Formula & Symmetry & Case & Functional & Remark & Specific surface energy [J/m2] & measured \\
\hline
dolomite-type MnSn(BO$_{3}$)$_{2}$ (01-12) & - & terminated by a half layer of O over a half layer of B$_{2}$O$_{2}$, a half layer of O and MnSn & r2SCAN+U & - & 0.96 & - \\
magnesium perchlorate (010) & P2$_{1}$/c, #14 & terminated by O over Cl and O & DFT-r2SCAN & - & 0.27 & - \\
LiSr$_{4}$B$_{3}$N$_{6}$ (211) & Im-3m, #229 & terminated by a half layer of N over a half layer of Sr$_{2}$B$_{2}$, N, a half layer of N and LiSr$_{2}$B & DFT-r2SCAN & - & 0.96 & - \\
Cd2Sn2Sb3P & C2 & (100) surface, ending in half a plane of Sb over Sn & r2SCAN+rVV10 & - & 0.58 & - \\
GeAsTe$_{2}$ (111) & Pmmm, #47 & terminated by a half layer of AsTe over GeTe & r2SCAN+rVV10 & - & 0.24 & - \\
Ca$_{3}$Ir$_{2}$C (101) & C2/c, #15 & terminated by Ca over Ir & DFT-r2SCAN & - & 0.98 & - \\
Sr$_{2}$CaSbN (110) & P4/mmm, #123 & terminated by a half layer of Sr over CaSbN & r2SCAN+rVV10 & The ionisation energy lies outside the usual range, so it may be wrong & 0.98 & - \\
Mn$_{2}$TaAl (110) & Fm-3m, #225 & terminated by Mn$_{2}$TaAl over Mn$_{2}$TaAl & DFT-r2SCAN & - & 2.00 & - \\
LaNi$_{2}$Si (10-14) & R-3m, #166 & terminated by Ni over LaSi & DFT-r2SCAN & - & 1.28 & - \\
bcc iron (110) & - & terminated by Fe over Fe & DFT-r2SCAN & - & 2.52 & Fe (Im-3m): mean surface energy = 1.95 J/m² (in ultra high vacuum or helium) \\
Sc$_{3}$FeC$_{4}$ (101) & Immm, #71 & terminated by a half layer of Sc over Sc and 2 C & DFT-r2SCAN & - & 2.24 & - \\
FeOCl-type titanium nitride iodide (001) & - & terminated by I over Ti & r2SCAN+rVV10 & - & 0.14 & - \\
hardystonite (Ca$_{2}$ZnSi$_{2}$O$_{7}$) & - & (100) surface, terminated by O over Ca & DFT-r2SCAN & - & 1.24 & - \\
CuBSe$_{2}$ (021) & C2/m, #12 & terminated by B over Se & DFT-r2SCAN & - & 0.27 & - \\
Mn3YBa4O12 & #166 & (10-11) slab, terminated by a half layer of Y, with Ba beneath & DFT-r2SCAN & - & 1.09 & - \\
Sr$_{6}$Te$_{3}$SeS$_{2}$ (131) & C2/m, #12 & terminated by Sr$_{6}$Te$_{3}$SeS$_{2}$ over Sr$_{6}$Te$_{3}$SeS$_{2}$ & r2SCAN+rVV10 & - & 0.46 & - \\
BaSr$_{2}$O$_{3}$ (010) & Immm, #71 & terminated by BaSr$_{2}$O$_{3}$ over BaSr$_{2}$O$_{3}$ & DFT-r2SCAN & - & 0.51 & - \\
VMo$_{2}$O$_{6}$ (110) & P4$_{2}$/mnm, #136 & terminated by O over 2 O & DFT-r2SCAN & - & 0.92 & - \\
CsCl-type YAu (110) & - & terminated by YAu over YAu & DFT-r2SCAN & - & 1.07 & - \\
hexagonal tungsten(VI) oxide (10-10) & P6/mmm, #191 & terminated by a half layer of WO over 2 O & DFT-r2SCAN & - & 0.23 & - \\
LaPt$_{2}$In (0001) & P6$_{3}$/mmc, #194 & terminated by a half layer of In over Pt & DFT-r2SCAN & - & 1.19 & - \\
strontium azide (001) & Fddd, #70 & terminated by a half layer of N over Sr & DFT-r2SCAN & - & 0.37 & - \\
BaGe(AsO4)2 & C2/m & (11-2) surface, ending in O over O, O, O and BaGeAs2 & DFT-r2SCAN & - & 0.62 & - \\
NiAlCr$_{4}$S$_{8}$ (110) & F-43m, #216 & terminated by S (out of CrS$_{2}$) over CrS (out of CrS$_{2}$), NiAlCr$_{2}$S$_{4}$ and CrS$_{2}$ & DFT-r2SCAN & - & 0.93 & - \\
InIrSe$_{3}$ (2-1-16) & R-3, #148 & terminated by Se over Se and In$_{2}$Ir$_{2}$Se$_{2}$ & r2SCAN+rVV10 & - & 0.62 & - \\
Rb$_{2}$Pb$_{4}$O$_{7}$ (01-1) & P-1, #2 & terminated by 2 Rb over O & DFT-r2SCAN & - & 0.61 & - \\
YAl (110) & Cmcm, #63 & terminated by Y over Al & DFT-r2SCAN & - & 1.44 & - \\
Sc2RuAu & P4/mmm & (101) surface, ending in half a plane of Ru over Sc & DFT-r2SCAN & - & 1.68 & - \\
orthorhombic Ca$_{3}$AsN (121) & - & terminated by 4 Ca over Ca & DFT-r2SCAN & - & 0.93 & - \\
Hf$_{3}$Pd$_{4}$P$_{3}$ (101) & Pnma, #62 & terminated by Pd (out of PdP) over Hf, Pd, P (out of PdP) and PdP & DFT-r2SCAN & - & 1.73 & - \\
YTiRuSi2 & I-4m2 & (001) surface, ending in half a plane of Y over Si & DFT-r2SCAN & - & 2.08 & - \\
La10S19 & P42/n & (001) surface, ending in 2 S over S & DFT-r2SCAN & - & 0.57 & - \\